Calculated properties

Formula & Case & Theory & Remark & CQ(⁸⁷Sr) [MHz] & Atomic spin population (Voronoi partitioning) [electrons] \\
\hline
ferroelectric orthorhombic hafnium(IV) oxide & (Sr_Hf + Sr_Hf) complex, charge 0, spin 1, about C1 symmetry, nucleus: Sr with 8 O at 2.31 to 3.09 Å, part of the defect, 3.35 Å from the atom with the most spin & PBEsol on HSE06 geometries & the electron may be partly the host's own & -54.5 & 0.000 \\